DFT results

* MnB2 (space group #191): LDA (remark: not the ground state) enthalpy of formation -0.3 eV/atom [measured: formation enthalpy = -94.1 kJ/mol (hexagonal, 298.15 K)]
* RhCoMoTa (space group #47): HSE06 enthalpy of formation 0.0 eV/atom